| compound | space group | case | functional | remark | relative energy vs. the Cm ordering with 75% heteroatomic pairs [meV atom⁻¹] |
|---|---|---|---|---|---|
| TaNbCN | Pmm2 | - | PW91 | doubtful: it includes the strain energy of another functional's geometry | -0.807 |
| ordered Ge₀.₅Si₀.₅O₂ | No. 8 | ordered, space group Cm, 50% unlike pairs | DFT (PBE) | - | -0.993 |